{"compound": "Ni at the (10-12)[1-210] symmetric tilt grain boundary in hcp Ru", "system": "1.46 solute atoms per nm²", "method": "RPBE", "remark": "the same calculation in r2SCAN missed its lab check", "lowest segregation energy E_seg,min with respect to the most stable solute site in bulk Ru (negative if bound) [eV]": -0.48}